We ran r²SCAN+rVV10//rev-vdW-DF2 on the reaction Ir(Me-amd)(CO)2* + O* → Ir(CH3NC(CH3)NCH2)(CO)2* + OH* on Ir(111) (Me-amd: N,N'-dimethylacetamidinate) (remark: this method puts whole depositions too far uphill) and found that its reaction energy with each species adsorbed separately is -0.20 eV. When the removal of one surface atom as PF3(g) on F adsorbed on clean InP(110), coverage 20.4 nm⁻² (1.47 nm² surface cell) is calculated with HSE06//r²SCAN+rVV10 (remark: not checked against measurements; a rebuilt layer, which a real surface needn't reach; an upper bound), the energy of removal at the most favourable site found, using surface ligands where any are needed is 0.06 eV.